Simulation summary

1. W substituting for Ru at the Σ9 (221)[1-10] symmetric tilt grain boundary in CsCl-type RuAl, 1.25 solute atoms per nm²: RPBE (remark: not checked against measurements) segregation energy from the same sort of site in bulk RuAl (negative if bound) (most stable site) -0.98 eV